Computed values

PdCoPt2 [P4/mmm]
functional: PET-OMat-S (machine-learned potential)
bulk modulus: 196 GPa

Li2TeI6 [R-3]
functional: optB88-vdW
bulk modulus: 15 GPa

CaP2GeO6 [R-3]
functional: DFT-PBEsol
remark: doubtful: the cell's symmetry or starting geometry may have kept it from a lower structure
bulk modulus: 68 GPa

Zn2RhAl3 [R-3m], P = 10 GPa
functional: DFT-PBEsol
bulk modulus: 151 GPa

BeZnO2 [I-42d]
functional: BEEF-vdW
bulk modulus: 161 GPa

Ag2In4BiSbSe4 [C222]
functional: PET-MAD-S 1.6+D3(BJ) (machine-learned potential)
bulk modulus: 47 GPa

NaAlSe2 [P-3m1]
functional: DFT (LDA)
bulk modulus: 55 GPa

HfSc3Zn8 [P3m1]
functional: MACE-MPA-0 (machine-learned potential)
bulk modulus: 85 GPa

HfFeRhIn [F-43m]
functional: DFT-PBEsol
bulk modulus: 191 GPa

Mg3N2 (magnesium nitride) [P63/mmc]
functional: DFT (LDA)
bulk modulus: 116 GPa

C5H5BrIN [P21/m]
functional: PET-MAD-S 1.6+D3(BJ) (machine-learned potential)
bulk modulus: 11 GPa

Hf3Pb [Pm-3n]
functional: PET-OMat-S (machine-learned potential)
bulk modulus: 96 GPa

Cd2PCl [R3m]
functional: PET-OMAD-S (machine-learned potential)
bulk modulus: 33 GPa

ordered Ta0.25Nb0.75As0.5Sb0.5 [Cm]
functional: PET-MAD-S 1.6 (machine-learned potential)
bulk modulus: 141 GPa

Ca2LaCuSe4 [Cmmm]
functional: PET-OMAD-S (machine-learned potential)
bulk modulus: 49 GPa

MoIrCo [P21/m]
functional: DFT (r2SCAN)
bulk modulus: 312 GPa